DFT results

We ran r²SCAN on Cu2AgAu8 (Cmmm) and found that its reflectance (λ = 450 nm) is 51 %, its reflectance (λ = 550 nm) is 62 %, its reflectance (λ = 633 nm) is 75 % and its reflectance (λ = 650 nm) is 78 %.
We ran r²SCAN on δ-Ni3Sb and found that its resistivity × MFP, worst axis is 12.0 ×10⁻¹⁶ Ω m².
We ran r2SCAN+rVV10 on Hg2ISb3 (C2/c, No. 15) and found that its Hg 5d PDOS per atom integrated over occupied states is 9.9, its Hg 5d-band center vs. VBM (occupied states) is -6.68 eV, its Sb 5s PDOS per atom integrated over occupied states is 1.8, its Sb 5s-band center vs. VBM (occupied states) is -8.92 eV, its Sb 5p PDOS per atom integrated over occupied states is 3.4 and its I 5p PDOS per atom integrated over occupied states is 5.6.
We ran r²SCAN on manganese nickel germanide (MnNi3Ge2) (P63/mmc, No. 194) and found that its interband contribution to ε2 at 3 eV is 13 and its interband contribution to ε2 at 5 eV is 10.
When rubidium zirconium sulfide (Rb2ZrS3) (Cmcm, No. 63) is calculated with r2SCAN+rVV10, the energy above hull (E_hull) is 0.0 meV per atom, the cohesive energy of the solid is 4.55 eV/atom and the calculated density is 3.26 g/cm^3.
We ran r2SCAN+rVV10 on CsSrAsS4 (P21/m) and found that its conduction-band effective mass along b is 0.51 mₑ, its out-of-plane (⊥ ab) electron effective mass m* is 1.1 mₑ and its electron effective mass along the a axis is 1.5 mₑ.
We ran r2SCAN+rVV10 shifted to the HSE06 gap on α-CaCl2·4H2O and found that its long-wavelength limit of the optical refractive index n∞ is 1.60, its high-frequency dielectric constant ε∞ is 2.57, its 589 nm refractive index is 1.62, its zero-frequency electronic birefringence Δn(0) is 0.040, its double refraction for 589 nm light is 0.042 and its constringence is 58.
We ran r2SCAN+rVV10 on Tl3Tb2ErSe6 (C2/m) and found that its mh* (⊥ ab plane) is 0.16 mₑ, its b-axis hole effective mass is 0.44 mₑ and its mh* (∥ a) is 0.44 mₑ.
We ran r²SCAN on Ba4Zr3S10 (I4/mmm) and found that its electronic band gap at the r2SCAN level without SOC is 0.74 eV.
When MgIr2Si (Cmcm) is calculated with r²SCAN, the shear modulus G is 92.4 GPa, the modulus of elasticity is 240 GPa, the Poisson coefficient is 0.30, the calculated density is 12.7 g/cm^3, the bulk modulus is 193 GPa and the universal anisotropy factor AU is 0.30.
When titanium tantalum vanadium boride (TiTa2V2B6) (Cmmm, No. 65) is calculated with r²SCAN, the B 2p PDOS per atom integrated over occupied states is 2.6 and the B 2p-band center vs. EF (occupied states) is -4.96 eV.
When sodium cerium neptunium telluride (Na3CeNp2Te6) (C2/m, No. 12) is calculated with r2SCAN+rVV10 shifted to the HSE06 gap, the RI (λ = 589 nm, ⊥ ab plane) is 2.73, the refractive index n along [010] at λ = 589 nm is 3.04 and the refractive index na at 589 nm is 3.68.
We ran r²SCAN on O4SiZn2 (I-42m, No. 121) and found that its theoretical smallest direct gap is 3.81 eV. In the lab, O4SiZn2 (willemite, R-3) shows a band gap of 5.4 eV.
When Li2AgAs (P63/mmc) is calculated with r²SCAN, the formation energy per atom is -0.55 eV/atom.
When yttrium platinum copper silicide (Y2Pt4CuSi3) (P-4m2, No. 115) is calculated with r²SCAN, the small-sphere absorption in water over the 400–700 nm range is 21 μm²/μm³ and the small-sphere absorption in water over the 700–1350 nm range is 6.9 μm²/μm³.
When K3Zr(SO4)F5·H2O (P21/c, No. 14) is calculated with HSE06, the theoretical electronic band gap is 7.30 eV.
We ran HSE06 on C5H7ClN2O3S (P21/c, No. 14) and found that its theoretical smallest direct gap is 5.10 eV and its theoretical Eg^SOC is 5.09 eV.
When TbHoO2Br2 (P4mm) is calculated with r2SCAN+rVV10, the me* is 0.58 mₑ.
We ran r2SCAN+rVV10 on C9H8O4S (P-1) and found that its theoretical smallest direct gap is 2.59 eV.
When MnNi6Ir2 (P-1) is calculated with r²SCAN, the volume dependence of the magnetic moment, ∂ln m/∂ln V is 1.17 and the bulk modulus is 219 GPa.
When rubidium mercury iron bromide (Rb2HgFeBr6) (C2/m, No. 12) is calculated with r2SCAN+U+rVV10, the energy above hull (E_hull) is 35 meV per atom, the calculated density is 4.87 g/cm^3 and the formation enthalpy with spin-orbit coupling is -1.203 eV/atom.
When Cl4Cs2S (I4/mmm, No. 139) is calculated with r2SCAN+rVV10, the average Bader volume per Cs atom is 37.4 Å3, the average Bader volume per S atom is 23.0 Å3 and the average Bader volume per Cl atom is 32.0 Å3.
When CdP2Si chalcopyrite is calculated with r²SCAN, the average Bader volume per Cd atom is 20.7 Å3, the average Bader volume per Si atom is 8.8 Å3 and the average Bader volume per P atom is 27.7 Å3.
When thallium silver magnesium chloride (TlAgMgCl4) (P21/m, No. 11) is calculated with r2SCAN+rVV10, the V/N is 25.8 A^3/atom.